Simulation summary

Q: What does OFR2 give for Y2Sc2CAs2 [No. 139] (keeping the Y2Sc2CSb2 lattice)?
A: The D(E) averaged from about 0.2 eV below to about 0.2 eV above EF is 0.994 states/eV per atom.

Q: What does DFT-PBEsol give for BeZnSn2As4 [I-42m]?
A: The G_VRH is 37.16 GPa, the E_Hill is 93.56 GPa, the single-crystal elastic constant C11 is 100.9 GPa, the single-crystal elastic constant C12 is 46.83 GPa, the single-crystal elastic constant C13 is 48.16 GPa and the single-crystal elastic constant C33 is 94.59 GPa.

Task: estimate the DFT-PBEsol result for Bi4O7 [P-1].
Answer: frequency of the lowest Γ-point optical mode (negative values denote imaginary frequencies) 44.76 cm-1

Q: What does DFT-PBEsol give for SrSbBiO6 [No. 149] (under uniaxial strain of -3% in the [11-20] direction)?
A: The ΔE vs. the undeformed cell is 5.431 meV per atom and the tension-positive uniaxial stress is -3.661 GPa.